Compound  Space group  System  Method  Volume [A^3/atom]
Ag3Au2Bi2In5  #8  -  DFT (PBEsol)  23.1
Ag2AuSn3  #42  uniaxial strain ε = -2% along [100]  PET-OMAD-S (machine-learned potential)  21.1